## InScO3 (space group C2/m)
MACE-MPA-0 (machine-learned potential) results
shear modulus (Hill average): 43.28 GPa
Young's modulus (Hill average): 118.0 GPa